lanthanum silver oxide La2Ag2O5 (C2/m), (100) slab, t_film = 18.4 Å
functional: AM05
surface energy: 0.59 J/m²

NbPd2 intermetallic, thin (010)-oriented layer, approx. thickness 10 Å, Pt instead of the outermost Pd
functional: LDA (VWN)
density of states within about 0.2 eV of the Fermi level: 0.905 states/eV per atom